Calculated properties

With GGA-PBEsol, we obtain for lanthana (space group P-4m2) a calculated density of 5.969 g/cc, a mean nearest-neighbor separation of 2.393 Å, a lattice parameter a of 3.950 Å, a c of 5.809 Å and a mean bond length between the La site and its 6 nearest neighbours of 2.421 Å. Measurements on La2O3 (P-3m1) find a density of 6500 kg/m³.
Calculations on GaIn3N2As2 (space group P-4m2) with GGA-PBEsol yield a lattice parameter a of 3.805 Å, a c of 21.96 Å, a calculated density of 6.184 g/cc, a mean nearest-neighbor separation of 2.269 Å, a shortest center-to-vertex distance in the N coordination polyhedron of 2.113 Å and a maximum first-shell bond length around nitrogen of 2.223 Å.
With GFN1-xTB (tight binding), we obtain for TaMoW2S8 (space group P-6m2) a mean atomic volume of 17.1 A^3/atom.
Calculations on MoW3Se8 (space group Pmm2) (+2.4% [010] uniaxial strain) with HSE06@PBE yield a calculated band gap of 1.37 eV.
With PBE+D3(BJ), we obtain for VBiS4 (space group P-6m2) (+2.4% [1-100] uniaxial strain) a mean atomic volume of 20.0 A^3/atom.
Calculations on Zr6BSnSi (space group P-62c) with PET-OMat-S (machine-learned potential) yield a polycrystalline shear modulus in the Voigt-Reuss-Hill approximation of 62.80 GPa, a VRH-averaged elastic modulus E of 160.0 GPa, a highest zone-center phonon frequency of the computed cell of 494.2 cm⁻¹ and an energy relative to the P-6 ordering of 22.55 meV/atom.
With GGA-PBE, we obtain for CuIn2Te4 (space group I-4) (-1% biaxial strain in the (100) plane) a density of electronic states g(E) within roughly 0.2 eV on either side of the Fermi level of 0.521 states/eV per atom.
With SevenNet-0 (machine-learned potential), we obtain for GeSi4C4Sn (space group R3m) ((0001) plane strained biaxially by +1.6%) a strain energy of 6.087 meV/atom and an avg. in-plane stress (+ = tension) of 4.586 GPa.
With GGA-PBE, we obtain for Sc2BiN3 (space group Immm) (remark: without LO-TO splitting) a highest-frequency Γ mode without LO–TO splitting of 490 cm⁻¹.
Calculations on trigonal Te (space group P3121) (+2% biaxial strain in the (0001) plane, other dimensions held) with PET-MAD-S 1.6+D3(BJ) (machine-learned potential) yield a strain energy of 3.444 meV/atom and an avg. in-plane stress (+ = tension) of 0.768 GPa.
Calculations on Hf3Si3N8 (space group R3) with GGA-PBEsol yield a C13 of 85.81 GPa, a C33 of 373.1 GPa, a C44 of 72.81 GPa, a Voigt-Reuss-Hill Poisson ratio ν_VRH of 0.295, an aggregate compressional wave velocity V_P of 5.889 km s⁻¹ and a S-wave velocity of the polycrystalline material of 3.176 km s⁻¹.
Calculations on Ta4Ag (space group I4/mmm) with SevenNet-l3i5 (machine-learned potential) (remark: doubtful: it relaxed to a cell whose proportions differ from the given one's by over 8%; without LO-TO splitting) yield a highest-frequency Γ mode without LO–TO splitting of 175 cm⁻¹.
Calculations on Sb3GaAs4 (space group R3m) with PET-MAD-S 1.6 (machine-learned potential) yield an enthalpy of formation of 0.02 eV per atom.
Calculations on Ti3ZrSi3Ge (space group Pm) ((001) plane strained biaxially by -1.2%) with LDA (VWN) yield a density of electronic states g(E) within roughly 0.2 eV on either side of the Fermi level of 0.320 states/eV per atom.
Calculations on Zn5HgS6 (space group P3m1) with Stillinger-Weber (force field) yield a mean atomic volume of 20.6 A^3/atom.
With r²SCAN, we obtain for Ga5Sb4As (space group R3m) (remark: doubtful: it includes the strain energy of another functional's geometry) an enthalpy of formation of -0.25 eV per atom.